First-principles data

With GFN1-xTB (tight binding), we obtain for brookite (TiO<sub>2</sub>) ((010)-plane biaxial strain: +1.6%, cell clamped out of plane) an E(ε) − E(0) of 4.670 meV/atom and an average in-plane stress (tensile positive) of 4.685 GPa.
Calculations on rocksalt LiCl (at p = 6 GPa) with GLLB-SC yield an effective mass of electrons of 0.45 mₑ.
With r2SCAN+rVV10, we obtain for MgRuAs<sub>2</sub> (R3m, No. 160) an electronic density of states near the Fermi level (within about 0.2 eV) of 0.882 states/eV per atom and a mean carrier speed at the Fermi energy of 3.360 10⁵ m/s.
With PBE+D3(BJ), we obtain for ε-InSe (-1% equibiaxial strain in (0001)) an out-of-plane strain normal to (0001) of 0.743 %.